Calculated properties

We ran GGA-PBE on GaAlIn₃Sc₂YN₈ [Cm] and found that its ΔEf is -0.84 eV/atom.

We ran RPBE on CuCo (112̄0) [P6̄m2] (8.6-Å-thick slab) and found that its net magnetic moment μ is 0.82 μB/atom.

We ran PBE0@PBE on Zr₂HfSe₆ [R3̄] and found that its computed direct band gap is 2.427 eV.

When substitutional mercury on the aluminum site (HgAl) in ordered Ga₀.₅Al₀.₅N [C222] (-0.5% biaxial strain in the (110) plane (cubic {100}), 1 in 8 substituted) is calculated with SevenNet-0 (machine-learned potential), the ΔE_sub is 6.51 eV.